Hf2CoN (Cmcm), -0.8% [010] uniaxial strain by PET-MAD-S 1.6 (machine-learned potential) → energy relative to the unstrained cell 0.719 meV/atom, uniaxial stress, positive in tension -2.102 GPa
C40 VSi2 (P6222), +1.2% uniaxial strain along [11-20] by CHGNet 0.3.0 (machine-learned potential) → energy relative to the unstrained cell 0.659 meV/atom, uniaxial stress, positive in tension 1.515 GPa
Ga2O3 (Pbcn), -0.5% biaxial strain in the (010) plane by r²SCAN → energy relative to the unstrained cell 0.644 meV/atom, mean in-plane stress, positive in tension -2.220 GPa
spinel trisilicon tetranitride, +2.4% [001] uniaxial strain by MS0 → energy relative to the unstrained cell 6.657 meV/atom, uniaxial stress, positive in tension 10.69 GPa
CsSnF2Br (Cm), -0.75% [010] uniaxial strain by PBEsol+D3(BJ) → energy relative to the unstrained cell 0.088 meV/atom, uniaxial stress, positive in tension -0.221 GPa
RbTlIn2Cl4 (P2/m), +2.4% biaxial strain in the (010) plane by DFT-LDA → energy relative to the unstrained cell 3.509 meV/atom, mean in-plane stress, positive in tension 0.755 GPa
Ba3Sr3P3ICl2 (Cm), ε_biax = -3.6% in the (001) plane, all other strains zero by GGA-PBEsol → energy relative to the unstrained cell 22.60 meV/atom, mean in-plane stress, positive in tension -3.264 GPa
ordered AgScS1.5Se0.5 (C2), (001) in-plane biaxial strain of -2% by GGA-PBEsol → energy relative to the unstrained cell 2.496 meV/atom, mean in-plane stress, positive in tension -0.819 GPa
CuAu-type copper indium disulfide, (100) in-plane biaxial strain of +3% by MACE-MPA-0 (machine-learned potential) → energy relative to the unstrained cell 13.25 meV/atom, mean in-plane stress, positive in tension 3.172 GPa
ordered Ba0.25Ca0.75Ge2 (R32), -4.5% [0001] uniaxial strain by HISS → energy relative to the unstrained cell 15.52 meV/atom, uniaxial stress, positive in tension -4.623 GPa
ordered BeCdZn0.5Hg0.5S3 (Cm), shear strain of +2.25% between the [100] and [010] directions by BEEF-vdW → energy relative to the unstrained cell 0.551 meV/atom, shear stress 0.365 GPa
ordered InAs0.25Sb0.75 (Pmm2), (001) in-plane biaxial strain of -2% by r²SCAN → energy relative to the unstrained cell 5.729 meV/atom, mean in-plane stress, positive in tension -1.398 GPa
KAg2SbSe4 (I-42m), (100) in-plane biaxial strain of +1% by r²SCAN → energy relative to the unstrained cell -1.795 meV/atom, mean in-plane stress, positive in tension -0.007 GPa
AlBiO3 (C2/m), ε_biax = +2% in the (001) plane, all other strains zero by GGA-PBEsol → energy relative to the unstrained cell 7.837 meV/atom, mean in-plane stress, positive in tension 4.912 GPa
Sc2SbAsO6 (R3m), (10-10) in-plane biaxial strain of +1.6% by r²SCAN → energy relative to the unstrained cell 3.007 meV/atom, mean in-plane stress, positive in tension 2.030 GPa
ordered Ge0.5Si0.5C (R3m), +0.5% [0001] uniaxial strain by GFN1-xTB (tight binding) → energy relative to the unstrained cell 0.360 meV/atom, uniaxial stress, positive in tension 1.873 GPa
ordered Ga0.5Al0.5Sb (P3m1), +1% [0001] uniaxial strain by PET-OMAD-S+D3(BJ) (machine-learned potential) → energy relative to the unstrained cell 0.775 meV/atom, uniaxial stress, positive in tension 0.907 GPa
Cu2HgSnTe4 (I-42m), +1.5% biaxial strain in the (001) plane by DFT-LDA → energy relative to the unstrained cell 2.205 meV/atom, mean in-plane stress, positive in tension 0.861 GPa
Al3B2P3As2 (R3m), (0001) in-plane biaxial strain of +1.5% by MACE-MPA-0 (machine-learned potential) → energy relative to the unstrained cell 4.835 meV/atom, mean in-plane stress, positive in tension 2.808 GPa
CdInGaSe2Te2 (C2), +2.4% [001] uniaxial strain by AM05 → energy relative to the unstrained cell 1.427 meV/atom, uniaxial stress, positive in tension 0.673 GPa
SrAuCuGe2 (I-4m2), (001) in-plane biaxial strain of +0.75% by PET-OMat-S (machine-learned potential) → energy relative to the unstrained cell 0.662 meV/atom, mean in-plane stress, positive in tension 0.709 GPa
ordered Sc0.5In0.25Al0.25N (P2/m), +3.6% [100] uniaxial strain by PET-OMAD-S (machine-learned potential) → energy relative to the unstrained cell 11.72 meV/atom, uniaxial stress, positive in tension 9.207 GPa
chalcopyrite zinc tin diphosphide (I-42d), +3% [110] uniaxial strain by GGA-PBEsol → energy relative to the unstrained cell 6.399 meV/atom, uniaxial stress, positive in tension 3.027 GPa
lead(II) metasilicate (Pm-3m), ε_biax = -4.5% in the (001) plane, all other strains zero by PET-OMat-S (machine-learned potential) → energy relative to the unstrained cell 66.06 meV/atom, mean in-plane stress, positive in tension -25.39 GPa
zinc-blende ZnO, +4.5% [001] uniaxial strain by PBEsol+D3 → energy relative to the unstrained cell 3.592 meV/atom, uniaxial stress, positive in tension 2.443 GPa
ordered Sc0.5Al0.5N (P4/mmm), (001) in-plane biaxial strain of +1.2% by GGA-PBEsol → energy relative to the unstrained cell 3.804 meV/atom, mean in-plane stress, positive in tension 5.152 GPa
LiNbO3-type zinc metagermanate (R3c), shear strain of +5.4% between the [1-100] and [11-20] directions by GGA-PBEsol → energy relative to the unstrained cell 9.800 meV/atom, shear stress 6.059 GPa
gamma-H4NBr, +0.75% [100] uniaxial strain by PET-OMAD-S+D3(BJ) (machine-learned potential) → energy relative to the unstrained cell 0.053 meV/atom, uniaxial stress, positive in tension 0.199 GPa
In7P6Sb (R3m), +1.5% shear strain between [1-100] and [11-20] by r²SCAN → energy relative to the unstrained cell 0.538 meV/atom, shear stress 0.476 GPa
ordered Hf0.25Zr0.25Ti0.5S2 (P3m1), -2% [11-20] uniaxial strain by DFT-LDA → energy relative to the unstrained cell 3.528 meV/atom, uniaxial stress, positive in tension -2.888 GPa
HfTiVN3 (P3m1), (0001) in-plane biaxial strain of -0.8% by PET-OMat-S (machine-learned potential) → energy relative to the unstrained cell 1.492 meV/atom, mean in-plane stress, positive in tension -2.924 GPa
LiLa2AuO2Te2 (P-4m2), (001) in-plane biaxial strain of +0.75% by GGA-PBEsol → energy relative to the unstrained cell 0.868 meV/atom, mean in-plane stress, positive in tension 0.879 GPa